Calculated properties

r²SCAN gives Ta in an interstitial position in zircon-type O4SiZr (remark: the spin is unsure; a lower state may be missing; this charge state isn't settled) a Ta local moment for q = +4 (PAW sphere) of 0.49 μ_B, a Ta local moment for q = +2 (PAW sphere) of 0.54 μ_B, a Ta local moment for q = 0 (PAW sphere) of 0.63 μ_B and a Ta local moment for q = -2 (PAW sphere) of 0.52 μ_B.